Calculated properties

At the HSE06 (relaxed in HSE06) level, V_O defect in amorphous Ga-Zn oxide, Ga/Zn = 5/1 (remark: a learned potential made the glass; not checked against measurements; the RPA puts such levels lower in energy) shows a standard deviation over samples of the +2/0 transition level, between each charge's most stable site of 0.12 eV.
At the r²SCAN level, V_O defect in amorphous In-Zn oxide, In/Zn = 1/2 (remark: a learned potential made the glass; not checked against measurements; the RPA puts such levels lower in energy; some of its traps are shallow in r2SCAN, and may ionise in a larger cell) shows a standard deviation over samples of the +2/0 transition level, between each charge's most stable site of 0.13 eV.